* AgCuF4 [P21/c]: r2SCAN meta-GGA u_rms(Ag) along a at 298 K 0.101 Å, √⟨u_b²⟩ of Ag at 298 K 0.105 Å, root mean square atomic displacement (Ag, ∥ c, 298 K) 0.120 Å, u_rms(Cu) along a at 298 K 0.092 Å, √⟨u_b²⟩ of Cu at 298 K 0.097 Å, root mean square atomic displacement (Cu, ∥ c, 298 K) 0.106 Å
* As4In2MgSn [I-42m, #121]: r²SCAN+rVV10 root mean square atomic displacement (As, ∥ c, 298 K) 0.105 Å, r.m.s. amplitude of thermal vibration of As transverse to the c-axis at T = 298 K 0.105 Å
* GeO5Sn3 [P21, #4]: r2SCAN meta-GGA u_rms(Sn) along a at 298 K 0.119 Å, √⟨u_b²⟩ of Sn at 298 K 0.100 Å, root mean square atomic displacement (Sn, ∥ c, 298 K) 0.126 Å, u_rms(Ge) along a at 298 K 0.082 Å, √⟨u_b²⟩ of Ge at 298 K 0.088 Å, root mean square atomic displacement (Ge, ∥ c, 298 K) 0.077 Å
* Al2Se3TeZn [P1, #1]: r²SCAN+rVV10 u_rms(Te) along a at 298 K 0.099 Å, √⟨u_b²⟩ of Te at 298 K 0.100 Å, root mean square atomic displacement (Te, ∥ c, 298 K) 0.105 Å, u_rms(Se) along a at 298 K 0.102 Å, √⟨u_b²⟩ of Se at 298 K 0.102 Å, root mean square atomic displacement (Se, ∥ c, 298 K) 0.096 Å
* Ag2CdZn3Ga2S8 [P1]: r2SCAN meta-GGA u_rms(S) along a at 298 K 0.100 Å, √⟨u_b²⟩ of S at 298 K 0.104 Å, root mean square atomic displacement (S, ∥ c, 298 K) 0.101 Å
* AgCuGeHgSe4 [I-4, #82]: r²SCAN+rVV10 root mean square atomic displacement (Ag, ∥ c, 298 K) 0.213 Å, r.m.s. amplitude of thermal vibration of Ag transverse to the c-axis at T = 298 K 0.180 Å, root mean square atomic displacement (Cu, ∥ c, 298 K) 0.154 Å, r.m.s. amplitude of thermal vibration of Cu transverse to the c-axis at T = 298 K 0.156 Å, root mean square atomic displacement (Hg, ∥ c, 298 K) 0.187 Å, r.m.s. amplitude of thermal vibration of Hg transverse to the c-axis at T = 298 K 0.175 Å
* AsBO3 [P21/c, #14]: r²SCAN+rVV10 u_rms(B) along a at 298 K 0.097 Å, √⟨u_b²⟩ of B at 298 K 0.101 Å, root mean square atomic displacement (B, ∥ c, 298 K) 0.095 Å, u_rms(As) along a at 298 K 0.103 Å, √⟨u_b²⟩ of As at 298 K 0.093 Å, root mean square atomic displacement (As, ∥ c, 298 K) 0.088 Å
* FeNbF6 [P-1]: r²SCAN+U u_rms(F) along a at 298 K 0.146 Å, √⟨u_b²⟩ of F at 298 K 0.145 Å, root mean square atomic displacement (F, ∥ c, 298 K) 0.144 Å